formula; space group; functional; density of states within about 0.4 eV of the Fermi level [states/eV per atom]
BaAu8Cu4; C2/m; N12; 0.252